Calculated properties

* defect chalcopyrite ZnAl2Se4: the study of doping limits (r2SCAN, against HSE06's band edges) n-type doping limit below the conduction-band bottom 0.41 eV, p-type doping limit above the valence-band top 0.88 eV, higher doping limit 0.88 eV
* monoclinic Cu2HgGeTeSe3 (Cm, no. 8): the study of doping limits (r2SCAN+rVV10, against HSE06's band edges) n-type doping limit below the conduction-band bottom -0.04 eV, p-type doping limit above the valence-band top -0.06 eV, lower doping limit -0.06 eV
* hexagonal InGaSe3 (P61, no. 169): the study of doping limits (r2SCAN, against HSE06's band edges) n-type doping limit below the conduction-band bottom -0.09 eV, p-type doping limit above the valence-band top 0.51 eV, lower doping limit -0.09 eV
* hexagonal C6N16 (P63/m, no. 176): the study of doping limits (r2SCAN+rVV10, against HSE06's band edges) n-type doping limit below the conduction-band bottom 0.61 eV, p-type doping limit above the valence-band top 0.55 eV
* monoclinic Cu2MgIn2S5 (Cm, no. 8): the study of doping limits (r2SCAN, against HSE06's band edges) n-type doping limit below the conduction-band bottom 0.16 eV, p-type doping limit above the valence-band top 0.15 eV, lower doping limit 0.15 eV
* monoclinic GeSeS (P21/c, no. 14): the study of doping limits (r2SCAN+rVV10, against HSE06's band edges) n-type doping limit below the conduction-band bottom -0.23 eV, p-type doping limit above the valence-band top -0.05 eV
* rhombohedral As2Te2S (R-3m, no. 166): the study of doping limits (r2SCAN+rVV10, against HSE06's band edges) n-type doping limit below the conduction-band bottom 0.45 eV, p-type doping limit above the valence-band top 0.18 eV
* rhombohedral B6P (R-3m, no. 166): the study of doping limits (r2SCAN, against HSE06's band edges) n-type doping limit below the conduction-band bottom 0.048 eV, p-type doping limit above the valence-band top -0.86 eV
* La2MgO4 (Cmce): the study of doping limits (r2SCAN, against HSE06's band edges) n-type doping limit below the conduction-band bottom -0.18 eV, p-type doping limit above the valence-band top 0.72 eV
* ZnAl2S4 (Fd-3m): the study of doping limits (r2SCAN, against HSE06's band edges) n-type doping limit below the conduction-band bottom 0.33 eV, p-type doping limit above the valence-band top 1.09 eV
* orthorhombic MgCd2Se2S (Cmc21, no. 36): the study of doping limits (r2SCAN+rVV10, against HSE06's band edges) n-type doping limit below the conduction-band bottom -0.55 eV, p-type doping limit above the valence-band top 0.00 eV
* tetragonal SrMoO4: the study of doping limits (r2SCAN+rVV10, against HSE06's band edges) n-type doping limit below the conduction-band bottom -0.29 eV, p-type doping limit above the valence-band top 0.93 eV, lower doping limit -0.29 eV